Relaxed structures from a DFT study of SiH2I adsorbed on Ru/Si-terminated CsCl-type RuSi(110) precovered with 7.2 Cl per nm²

They can include metastable forms and reference structures, such as a clean host or a free molecule. Learned potentials proposed many of the starting structures, and made any amorphous part.

A slab (Cl7H2IRu32Si33), relaxed in rev-vdW-DF2 with the first 32 atoms held:
75
Lattice="10.1525 0 0 -3.3842 9.5719 0 0 0 22.5" pbc="T T F"
Ru 0.846 1.196 6
Si 3.384 1.196 6
Ru 5.922 1.196 6
Si 8.46 1.196 6
Si 0 3.59 6
Ru 2.538 3.59 6
Si 5.076 3.59 6
Ru 7.614 3.59 6
Ru -0.846 5.982 6
Si 1.692 5.982 6
Ru 4.23 5.982 6
Si 6.768 5.982 6
Si -1.692 8.375 6
Ru 0.846 8.375 6
Si 3.384 8.375 6
Ru 5.922 8.375 6
Si 0 0 8.072
Ru 2.538 0 8.072
Si 5.076 0 8.072
Ru 7.614 0 8.072
Ru -0.846 2.393 8.072
Si 1.692 2.393 8.072
Ru 4.23 2.393 8.072
Si 6.768 2.393 8.072
Si -1.692 4.786 8.072
Ru 0.846 4.786 8.072
Si 3.384 4.786 8.072
Ru 5.922 4.786 8.072
Ru -2.538 7.179 8.072
Si 0 7.179 8.072
Ru 2.538 7.179 8.072
Si 5.076 7.179 8.072
Ru 0.859 8.39 10.014
Ru 0.826 1.222 10.079
Si 3.398 1.166 10.132
Ru 5.952 1.187 10.093
Ru 2.527 3.626 10.134
Ru -0.859 5.957 10.072
Si 1.653 6.022 10.121
Ru 5.896 8.39 10.099
Si 8.445 1.166 10.166
Si 0.006 3.594 10.189
Si 5.119 3.552 10.207
Ru 7.612 3.58 10.174
Ru 4.286 5.955 10.198
Si 6.764 5.988 10.219
Si -1.679 8.358 10.161
Si 3.349 8.363 10.187
Ru -0.829 9.536 12.046
Si 1.699 2.333 12.145
Ru 4.17 2.324 12.109
Si -1.674 4.914 12.135
Ru 2.362 7.131 12.096
Ru -2.497 7.224 12.123
Ru -0.804 2.31 12.226
Si 3.509 4.628 12.154
Si 5.039 7.255 12.235
Ru 4.18 9.537 12.203
Si 6.784 2.333 12.289
Ru 0.732 4.788 12.274
Ru 5.972 4.75 12.295
Si 1.662 9.44 12.324
Si 10.115 0.023 12.367
Si -0.081 7.132 12.854
H 9.115 2.172 13.922
Cl 2.49 5.435 13.998
Cl 4.231 0.855 14.24
Si -0.247 3.65 14.206
Cl 5.395 6.314 14.238
Cl 6.453 3.253 14.335
Cl -2.753 8.851 14.318
Cl 4.101 9.481 14.58
Cl -0.03 7.183 14.984
H -1.233 4.365 15.059
I 1.341 2.719 15.878

A slab (Cl7H2IRu32Si33), relaxed in rev-vdW-DF2 with the first 32 atoms held:
75
Lattice="10.1525 0 0 -3.3842 9.5719 0 0 0 22.5" pbc="T T F"
Ru 0.846 1.196 6
Si 3.384 1.196 6
Ru 5.922 1.196 6
Si 8.46 1.196 6
Si 0 3.59 6
Ru 2.538 3.59 6
Si 5.076 3.59 6
Ru 7.614 3.59 6
Ru -0.846 5.982 6
Si 1.692 5.982 6
Ru 4.23 5.982 6
Si 6.768 5.982 6
Si -1.692 8.375 6
Ru 0.846 8.375 6
Si 3.384 8.375 6
Ru 5.922 8.375 6
Si 0 0 8.072
Ru 2.538 0 8.072
Si 5.076 0 8.072
Ru 7.614 0 8.072
Ru -0.846 2.393 8.072
Si 1.692 2.393 8.072
Ru 4.23 2.393 8.072
Si 6.768 2.393 8.072
Si -1.692 4.786 8.072
Ru 0.846 4.786 8.072
Si 3.384 4.786 8.072
Ru 5.922 4.786 8.072
Ru -2.538 7.179 8.072
Si 0 7.179 8.072
Ru 2.538 7.179 8.072
Si 5.076 7.179 8.072
Ru -0.861 5.964 10.029
Ru 0.872 8.383 10.034
Ru 0.803 1.178 10.112
Ru 5.941 1.193 10.095
Ru 2.537 3.547 10.054
Si 0.019 3.607 10.143
Ru 7.624 3.562 10.094
Ru 4.2 5.973 10.07
Ru 5.884 8.371 10.106
Si 3.411 1.162 10.192
Si 8.446 1.192 10.204
Si 5.043 3.568 10.201
Si 6.732 5.987 10.165
Si 1.713 6.064 10.184
Si -1.66 8.336 10.19
Si 3.369 8.384 10.247
Si 1.743 2.446 12.109
Ru 0.867 4.802 12.121
Ru 5.816 4.784 12.088
Si -1.661 4.867 12.072
Ru -2.512 7.102 12.117
Ru -0.817 9.456 12.095
Ru 7.645 0.055 12.248
Ru 4.162 2.358 12.174
Ru -0.805 2.484 12.191
Ru 2.495 7.211 12.216
Si 0.017 0.111 12.344
Si 5.121 7.224 12.345
Si 6.846 2.477 12.399
Si 1.654 9.546 12.485
Si 3.376 4.844 12.581
Si 0 7.143 12.927
H -0.751 2.458 13.946
Cl 1.182 0.22 14.249
Si 0.005 3.943 14.212
Cl 6.497 3.638 14.32
Cl 6.335 7.051 14.285
Cl 4.514 1.108 14.375
Cl 3.143 6.102 14.454
Cl 7.696 0.108 14.609
H -1.113 4.609 14.931
Cl -0.044 7.267 15.034
I 1.47 3.26 16.091

A slab (Cl7H2IRu32Si33), relaxed in rev-vdW-DF2 with the first 32 atoms held:
75
Lattice="10.1525 0 0 -3.3842 9.5719 0 0 0 22.5" pbc="T T F"
Ru 0.846 1.196 6
Si 3.384 1.196 6
Ru 5.922 1.196 6
Si 8.46 1.196 6
Si 0 3.59 6
Ru 2.538 3.59 6
Si 5.076 3.59 6
Ru 7.614 3.59 6
Ru -0.846 5.982 6
Si 1.692 5.982 6
Ru 4.23 5.982 6
Si 6.768 5.982 6
Si -1.692 8.375 6
Ru 0.846 8.375 6
Si 3.384 8.375 6
Ru 5.922 8.375 6
Si 0 0 8.072
Ru 2.538 0 8.072
Si 5.076 0 8.072
Ru 7.614 0 8.072
Ru -0.846 2.393 8.072
Si 1.692 2.393 8.072
Ru 4.23 2.393 8.072
Si 6.768 2.393 8.072
Si -1.692 4.786 8.072
Ru 0.846 4.786 8.072
Si 3.384 4.786 8.072
Ru 5.922 4.786 8.072
Ru -2.538 7.179 8.072
Si 0 7.179 8.072
Ru 2.538 7.179 8.072
Si 5.076 7.179 8.072
Ru 2.541 3.581 10.03
Ru 4.217 5.985 10.023
Ru 0.835 1.176 10.096
Ru 5.95 1.163 10.107
Si 5.081 3.597 10.111
Ru -0.898 6.013 10.121
Si 1.671 5.967 10.117
Ru 0.795 8.409 10.093
Ru 5.946 8.383 10.067
Si 3.361 1.227 10.202
Si 8.489 1.159 10.233
Si 0.032 3.521 10.219
Ru 7.702 3.554 10.172
Si 6.718 6.044 10.213
Si 3.414 8.349 10.194
Si -1.712 8.381 10.206
Ru 4.271 2.458 12.078
Ru 0.865 4.748 12.056
Si 3.369 4.796 12.067
Ru 5.848 4.795 12.082
Ru 2.493 7.107 12.055
Si 6.811 2.33 12.156
Si 8.38 4.913 12.199
Ru 4.238 9.438 12.157
Si 0.034 0.005 12.256
Si 5.013 0.004 12.318
Ru 2.545 0.052 12.277
Ru 9.328 2.323 12.337
Ru 7.571 7.217 12.279
Si -0.046 7.258 12.251
Si 1.866 2.501 12.845
Si 4.93 6.981 12.862
Cl 5.766 3.212 14.131
Cl -1.259 4.014 14.182
Cl 1.056 6.557 14.161
Cl 2.794 9.567 14.279
Cl 9.471 0.87 14.359
Si -0.838 9.376 14.67
Cl 2.073 3.189 14.87
Cl 4.506 6.688 14.934
I -2.309 7.264 15.019
H 0.404 8.997 15.406
H 1.781 0.678 15.593

A slab (Cl7H2IRu32Si33), relaxed in rev-vdW-DF2 with the first 32 atoms held:
75
Lattice="10.1525 0 0 -3.3842 9.5719 0 0 0 22.5" pbc="T T F"
Ru 0.846 1.196 6
Si 3.384 1.196 6
Ru 5.922 1.196 6
Si 8.46 1.196 6
Si 0 3.59 6
Ru 2.538 3.59 6
Si 5.076 3.59 6
Ru 7.614 3.59 6
Ru -0.846 5.982 6
Si 1.692 5.982 6
Ru 4.23 5.982 6
Si 6.768 5.982 6
Si -1.692 8.375 6
Ru 0.846 8.375 6
Si 3.384 8.375 6
Ru 5.922 8.375 6
Si 0 0 8.072
Ru 2.538 0 8.072
Si 5.076 0 8.072
Ru 7.614 0 8.072
Ru -0.846 2.393 8.072
Si 1.692 2.393 8.072
Ru 4.23 2.393 8.072
Si 6.768 2.393 8.072
Si -1.692 4.786 8.072
Ru 0.846 4.786 8.072
Si 3.384 4.786 8.072
Ru 5.922 4.786 8.072
Ru -2.538 7.179 8.072
Si 0 7.179 8.072
Ru 2.538 7.179 8.072
Si 5.076 7.179 8.072
Ru 7.634 3.601 10.038
Ru 4.234 6.005 10.038
Ru 0.865 1.169 10.093
Ru 5.873 1.208 10.056
Ru 2.566 3.547 10.056
Si 6.742 5.945 10.127
Ru -0.819 5.987 10.084
Ru 0.814 8.384 10.093
Ru 5.917 8.403 10.084
Si 3.376 1.184 10.248
Si 8.451 1.259 10.198
Si 0.065 3.601 10.175
Si 1.754 5.994 10.198
Si -1.696 8.371 10.197
Si 3.374 8.441 10.175
Si 5.061 3.567 10.258
Ru 7.596 0.174 12.104
Ru -0.796 2.497 12.124
Si 8.458 4.727 12.08
Ru 1.016 4.826 12.104
Ru 7.531 7.061 12.085
Si 5.021 7.157 12.08
Ru 2.619 7.261 12.124
Ru 5.907 4.765 12.15
Ru -0.899 9.498 12.242
Si -0.077 7.134 12.309
Si 6.752 9.485 12.309
Si 5.148 0.059 12.414
Ru 4.182 2.323 12.362
Si 1.724 2.479 12.412
Si 6.76 2.443 12.913
Si 3.434 4.793 12.913
Cl 0.153 5.937 14.248
Cl 5.547 9.302 14.248
Cl 0.427 2.567 14.335
Cl 6.839 6.084 14.272
Cl 2.278 8.436 14.335
Si 3.861 1.868 14.72
Cl 7.171 2.692 14.973
Cl 3.532 5.265 14.973
I -1.032 9.308 14.969
H 4.968 1.349 15.563
H 3.004 2.74 15.564

A slab (Cl7Ru32Si32), relaxed in rev-vdW-DF2 with the first 32 atoms held:
71
Lattice="10.1525 0 0 -3.3842 9.5719 0 0 0 22.5" pbc="T T F"
Ru 0.846 1.196 6
Si 3.384 1.196 6
Ru 5.922 1.196 6
Si 8.46 1.196 6
Si 0 3.59 6
Ru 2.538 3.59 6
Si 5.076 3.59 6
Ru 7.614 3.59 6
Ru -0.846 5.982 6
Si 1.692 5.982 6
Ru 4.23 5.982 6
Si 6.768 5.982 6
Si -1.692 8.375 6
Ru 0.846 8.375 6
Si 3.384 8.375 6
Ru 5.922 8.375 6
Si 0 0 8.072
Ru 2.538 0 8.072
Si 5.076 0 8.072
Ru 7.614 0 8.072
Ru -0.846 2.393 8.072
Si 1.692 2.393 8.072
Ru 4.23 2.393 8.072
Si 6.768 2.393 8.072
Si -1.692 4.786 8.072
Ru 0.846 4.786 8.072
Si 3.384 4.786 8.072
Ru 5.922 4.786 8.072
Ru -2.538 7.179 8.072
Si 0 7.179 8.072
Ru 2.538 7.179 8.072
Si 5.076 7.179 8.072
Ru -0.878 5.956 10.043
Ru 0.859 8.381 10.029
Ru 0.844 1.161 10.097
Ru 5.945 1.177 10.087
Ru 2.535 3.563 10.089
Ru 7.599 3.577 10.094
Ru 4.197 5.954 10.084
Ru 5.872 8.364 10.089
Si 3.405 1.154 10.176
Si 8.474 1.215 10.179
Si 0.015 3.614 10.167
Si 5.078 3.554 10.18
Si 1.671 6.044 10.178
Si 6.738 5.989 10.164
Si -1.669 8.333 10.197
Si 3.37 8.38 10.241
Ru 4.161 2.338 12.138
Ru -0.792 2.457 12.103
Ru 5.871 4.785 12.09
Ru 0.866 4.942 12.141
Ru 7.584 7.116 12.125
Ru -0.81 9.473 12.096
Ru 7.672 0.083 12.211
Si 1.695 2.466 12.154
Si 3.472 4.718 12.238
Si -1.582 4.864 12.169
Ru 2.497 7.206 12.183
Si 0.047 0.057 12.306
Si 6.8 2.449 12.29
Si 5.064 7.222 12.372
Si 1.68 9.518 12.473
Si -0.089 7.213 12.865
Cl 2.449 5.354 14.185
Cl 1.118 0.454 14.271
Cl 6.782 3.637 14.268
Cl 6.265 7.076 14.319
Cl 4.559 1.159 14.354
Cl 7.797 0.277 14.559
Cl -0.15 7.21 14.975
